Computed values

DFT-r2SCAN gives the (111) surface of Rb2MoO4 in Fd-3m a surface energy per unit area of 0.35 J m⁻². DFT-r2SCAN predicts that the (11-21) surface plane of C14 Laves phase ZrRu$_{2}$ has a surface energy per unit area of 2.59 J m⁻². DFT-r2SCAN predicts that the (01-18) surface plane of LiMn$_{3}$Ge$_{2}$Te$_{6}$ in R-3m, #166 has a surface energy per unit area of 0.30 J m⁻². r2SCAN+rVV10 gives the (10-11) surface of Cs2S2O6 in P63mc a surface energy per unit area of 0.32 J m⁻². DFT-r2SCAN gives the (110) surface of AlSbO4 in I41md a surface energy per unit area of 1.49 J m⁻². DFT-r2SCAN predicts that the (112) surface plane of HgZnGeS$_{4}$ in I-4, #82 has a surface energy per unit area of 0.47 J m⁻². DFT-r2SCAN gives the (331) surface of HgZn7Te8 in F-43m a surface energy per unit area of 0.38 J m⁻². r2SCAN+rVV10 gives the (01-12) surface plane of HgGa$_{2}$ in P-3m1, #164 a surface energy per unit area of 0.62 J m⁻². r2SCAN+U gives the (0001) surface of NaAg3Cu12O8 in R-3m a surface energy per unit area of 0.46 J m⁻². DFT-r2SCAN gives the (071) surface plane of V$_{2}$Ni$_{2}$Ga$_{2}$Ge$_{7}$ in Imm2, #44 (NM calculation) (remark: may be polar) a surface energy per unit area of 1.39 J m⁻². DFT-r2SCAN gives the (42-1) surface of Dy2WO6 in C2/c a surface energy per unit area of 0.97 J m⁻². DFT-r2SCAN predicts that the (010) surface plane of SnMo$_{5}$O$_{8}$ in P2$_{1}$/c, #14 has a surface energy per unit area of 1.00 J m⁻². DFT-r2SCAN predicts that the (010) surface of LuBO3 in C2/c has a surface energy per unit area of 1.02 J m⁻². r2SCAN+rVV10 gives the (211) surface of ZnTe in F-43m a surface energy per unit area of 0.61 J m⁻². In experiments on ZnTe (F-43m), the surface energy is 0.56 J/m² ((110) face, fracture energy, fracture experiments). r2SCAN+rVV10 predicts that the (010) surface plane of Pb$_{3}$La$_{2}$Sn$_{3}$S$_{12}$ in Pmc2$_{1}$, #26 has a surface energy per unit area of 0.53 J m⁻². DFT-r2SCAN gives the (001) surface plane of Fe$_{8}$Co$_{7}$Ni in P4/mmm, #123 a surface energy per unit area of 2.44 J m⁻². r2SCAN+rVV10 predicts that the (111) surface plane of Li$_{4}$CuAgSb$_{2}$ in I-42d, #122 has a surface energy per unit area of 0.71 J m⁻². DFT-r2SCAN predicts that the (11-20) surface plane of Mo$_{2}$AlSi$_{3}$ in P3$_{1}$12, #151 has a surface energy per unit area of 2.26 J m⁻². DFT-r2SCAN gives the (110) surface plane of MgNi$_{2}$V$_{2}$O$_{8}$ in Cmce, #64 a surface energy per unit area of 1.08 J m⁻². r2SCAN+rVV10 gives the (10-11) surface plane of Si$_{6}$O$_{9}$N$_{2}$ in R-3c, #167 a surface energy per unit area of 1.85 J m⁻². DFT-r2SCAN gives the (1-11) surface plane of AgAuInGaTe$_{3}$Se in P1, #1 a surface energy per unit area of 0.23 J m⁻². DFT-r2SCAN gives the (30-31) surface plane of lanthanum monoantimonide (LaSb) in P-6m2, #187 a surface energy per unit area of 0.84 J m⁻². DFT-r2SCAN predicts that the (001) surface plane of Be$_{2}$Si$_{2}$C$_{3}$ in P4$_{2}$/nmc, #137 has a surface energy per unit area of 1.74 J m⁻². DFT-r2SCAN predicts that the (110) surface plane of AuHg$_{2}$ in I4/mcm, #140 has a surface energy per unit area of 0.38 J m⁻².